{"formula": "InGaZnO4 in the amorphous state", "case": "O atom (of a hydroxyl; neighbours Zn at 1.97 Å (which has 4 O), Zn at 2.05 Å (5 O); H at 0.965 Å; 0.96 Å from the defect) at interstitial H (charge -1; as a hydroxyl; nearest metals Zn at 2.3 Å, Zn at 2.5 Å, Ga at 2.6 Å, Zn at 2.6 Å and Ga at 2.7 Å)", "xc": "LAK on r2SCAN geometries", "remark": "such values missed their lab check; a learned potential made the glass; metals trap two of the electrons, and in HSE06 such forms are almost never as stable as charge +1", "quadrupole coupling C_Q of ¹⁷O [MHz]": -7.25, "field-gradient asymmetry η": 0.73}